Computed values

Crystal & Case & Method & Remark & ¹¹⁵In nuclear quadrupole coupling constant (C_Q) [MHz] \\
\hline
a-InGaZnO4 model prepared by cooling at 270 K/ps & In atom (bonded to 5 O; to 6 O without the defect; 2.50 Å from the defect) at an O vacancy (charge +2; the missing O was bonded to 3 In; nearest metals In at 2.3 Å, In at 2.5 Å, In at 2.7 Å, In at 3.2 Å and Ga at 3.5 Å) & LAK on r2SCAN geometries & such values missed their lab check, which had only other elements; a learned potential made the glass & -252 \\